Calculated properties

* rhombohedral Al8C3N4 in #166, Si atom occupying a C lattice site (6-fold site), 1/9 substitution: HSE06 substitution energy E_sub 3.22 eV
* (100) orthorhombic YNiGe2 surface in #63, 10.1-Å-thick slab: r²SCAN+rVV10 (remark: doubtful: it includes the strain energy of another functional's geometry) surface energy 1.55 J m-2
* monoclinic Sn5HgSe6 in #12: r²SCAN (remark: doubtful: it includes the strain energy of another functional's geometry) ΔEf -0.35 eV per atom
* wurtz-stannite Cu2HgSiSe4: CAM-B3LYP calculated largest energy gap near the Fermi level 3.605 eV, calculated HOMO-LUMO gap 3.605 eV
* CaLaZnIn in F-43m: r²SCAN+SOC density of states within about 0.2 eV of the Fermi energy 0.448 states/eV per atom, average Fermi velocity 4.793 10⁵ m/s
* hexagonal Mg5Zn3 in #193, neutral interstitial He atom, 32-atom cell, μi = μi(pure element): HSE06 (remark: doubtful: it includes the strain energy of another functional's geometry) E_f 1.35 eV
* SnSiGe2 in P3m1, As substituting for Ge (site 2 of 8), 1 in 24: TPSS (remark: doubtful: it includes the strain energy of another functional's geometry) substitution energy E_sub 0.22 eV
* tetragonal TaPO5 in #129: evGW0@PBEsol calculated largest energy gap near the Fermi level 6.309 eV, calculated HOMO-LUMO gap 6.309 eV
* tetragonal Nb4Pd5 in #139: r²SCAN unit-cell parameter a 8.819 angstrom, cell length c 3.728 angstrom
* rhombohedral CdHg3S2Te2 in #160, As atom occupying a S lattice site (site 2 of 2), 25% As substitution: LDA calculated HOMO-LUMO gap 0.000 eV
* ScWO4 in Cmmm, (010) surface, 10.4 Å film: MS-PBEl (remark: doubtful: it includes the strain energy of another functional's geometry) surface energy 0.63 J m-2
* monoclinic Ca3Ag2Al9 in #12, Ge atom occupying an Al lattice site (8-fold site), 1/18 substitution: r²SCAN unit-cell parameter a 13.45 angstrom, unit-cell edge length b 10.09 angstrom, cell length c 4.409 angstrom, mean dopant-site bond length (CN = 8) 2.951 angstrom, ΔV_atom/V_atom 0.898 %
* (11-20) rhombohedral SrZrPI surface in #160, 6.1-Å-thick slab: r²SCAN surface energy 0.61 J m-2
* CoPdNi5 in R3m, (11-20) surface, 5.0 Å film: r²SCAN surface energy 2.17 J m-2
* A15 Mo3Si, In atom occupying a Si lattice site, 1/8 substitution: PBEsol density of states within about 0.4 eV of the Fermi energy 0.491 states/eV per atom
* tetragonal MnFe2Al in #139, Si atom occupying an Al lattice site, 1/8 substitution: PBEsol+DMFT largest long-lived d-shell local moment in the paramagnetic state 2.409 Bohr magnetons, instantaneous d-shell moment (maximum over sites) 2.845 Bohr magnetons
* CsCl-type CoSi: HSE06 density of states within about 0.4 eV of the Fermi energy 0.104 states/eV per atom, near-EF spin polarization 46.60 %, maximum atom-resolved spin moment 1.085 Bohr magnetons
* (100) orthorhombic ScAlGe surface in #63, 7.9-Å-thick slab: r²SCAN surface energy 1.31 J m-2
* Ba4SrB3N6 in Im-3m, K substituting for Ba, 1 in 8: WC density of states within about 0.4 eV of the Fermi energy 0.363 states/eV per atom
* orthorhombic Ge2Si in #20, neutral Ge monovacancy (site 1 of 3), simulation box of 24 atoms: PBE0 calculated HOMO-LUMO gap 0.000 eV
* FrRuF6 in R-3m: PBEsol (remark: without LO-TO splitting) highest Γ-point phonon frequency 637 cm^-1
* trigonal CuAl5 in #164, neutral Al monovacancy (site 2 of 3), simulation box of 24 atoms: r²SCAN average outward displacement of the defect's nearest neighbors -0.022 angstrom, largest displacement magnitude among host-lattice atoms 0.045 angstrom
* cubic MgNbRuIr in #216, neutral Ru monovacancy, simulation box of 32 atoms: HSE06 calculated HOMO-LUMO gap 0.000 eV
* Y2GaTe in R-3m: PBEsol density of states within about 0.4 eV of the Fermi energy 0.459 states/eV per atom